DFT results

compound & symmetry & case & theory & non-dissociative H₂S adsorption energy with the r2SCAN functional [eV] \\
\hline
hexagonal Ge1 Li1 Ni1 & P6₃/mmc & (0001) face & DFT-r2SCAN & -0.45 \\
cubic Pb1 Pd6 Te1 & Fm3̄m & (1 1 1) face & DFT-r2SCAN & -0.52 \\
monoclinic Cd2 Mn1 Pd3 & P2/m & (0 0 1) face & DFT-r2SCAN & -0.25 \\
tetragonal Mg5 Pb1 Pd5 Rh1 & P4/mmm & (0 0 1) face & DFT-r2SCAN & -0.16 \\
Mn3Pd6Pb & P4/mmm & (001) surface & DFT-r2SCAN & -0.55 \\